HISS+SOC run on InGa3AlSb5 [Cm], (010) surface, 6.6 Å film finished: electron affinity χ = 4.49 eV
PBEsol run on Li2MgZnN2 [#160], (11-20) facet, 5.2 Å film finished: electron affinity χ = 3.02 eV
optB86b-vdW run on KPbF2Br [#63], (110) facet, 10.8 Å film finished: electron affinity χ = 1.76 eV
HSE06 run on LuTlPo2 [#166], (11-20) facet, 8.8 Å film finished: electron affinity χ = 3.20 eV
EV93 run on ordered PdSe0.5S1.5 [#7], freestanding sheet, 1 layer finished: electron affinity χ = 4.02 eV
HSE06 run on In3GaPSb3 [#160], (11-20) facet, 6.6 Å film finished: electron affinity χ = 4.30 eV
HISS+SOC run on AuTlBr4 [#12], freestanding sheet, 3 layers finished: electron affinity χ = 5.63 eV
LDA run on ordered Hf0.5Ti0.5S2 [#12], freestanding sheet, 1 layer finished: electron affinity χ = 5.86 eV
HSE06 run on Sn3GeSe4 [P2/c], (110) surface, 10.5 Å film finished: electron affinity χ = 3.48 eV
PBEsol+D3(BJ) run on BaAg2GeS4 [#23], (001) facet, 11.9 Å film finished: electron affinity χ = 3.96 eV
MS-PBEl run on ordered AlAs0.2Sb0.8 [#44], (100) facet, 8.6 Å film finished: electron affinity χ = 4.04 eV
PBEsol run on HgGa2Se2 [#12], (010) facet, 5.6 Å film finished: electron affinity χ = 4.44 eV
PBEsol run on NaSnF2Br [#11], (010) facet, 8.1 Å film finished: electron affinity χ = 2.32 eV
revTPSS run on NaO4I [#15], (001) facet, 11.7 Å film finished: electron affinity χ = 5.80 eV
HISS run on BeCdSe2 [#31], (100) facet, 11.7 Å film finished: electron affinity χ = 3.35 eV
PBEsol run on Tl2PdClBr3 [#38], (010) facet, 15.2 Å film finished: electron affinity χ = 4.10 eV
r2SCAN run on In2GaAlS6 [#15], (110) facet, 8.3 Å film finished: electron affinity χ = 4.34 eV
r2SCAN run on BaWN3 [#12], (010) facet, 3.9 Å film finished: electron affinity χ = 1.90 eV
r²SCAN+SOC run on CdHg4ZnS6 [Cm], (010) surface, 12.2 Å film finished: electron affinity χ = 4.88 eV
LDA run on KRhTe2 [#164], (10-10) facet, 17.7 Å film finished: electron affinity χ = 3.90 eV
r²SCAN+SOC run on ThP2S6 [#84], (101) facet, 11.3 Å film finished: electron affinity χ = 4.24 eV
HSE06 run on Hg2ZnSeTe2 [#8], (010) facet, 8.8 Å film finished: electron affinity χ = 3.99 eV
r²SCAN+D4 run on ordered Mg0.5Zn0.5O [#51], (100) facet, 19.1 Å film finished: electron affinity χ = 2.23 eV
HSE06 run on YLuO3 [R-3], (0001) surface, 5.0 Å film finished: electron affinity χ = 0.98 eV
r2SCAN run on Pb3Zn2S5 [C2/m], (010) surface, 4.1 Å film finished: electron affinity χ = 3.48 eV
HSE06 run on Na2UO4 [Pbam], (100) surface, 5.7 Å film finished: electron affinity χ = 2.38 eV
HSE06 run on In3Ga2P4Sb [#160], (11-20) facet, 4.1 Å film finished: electron affinity χ = 3.50 eV
mBEEF run on NiAlS2 [#122], (110) facet, 5.5 Å film finished: electron affinity χ = 5.05 eV
r2SCAN run on lutetium scandium oxide [#62], (100) facet, 8.4 Å film finished: electron affinity χ = 2.51 eV
HSE06 run on AgGaOS [#14], (001) facet, 5.8 Å film finished: electron affinity χ = 3.70 eV
PBEsol+SOC run on Li4UO5 [#87], (110) facet, 14.2 Å film finished: electron affinity χ = 3.47 eV
HSE06 run on Ag2AlBO4 [I-4], (100) surface, 9.6 Å film finished: electron affinity χ = 3.52 eV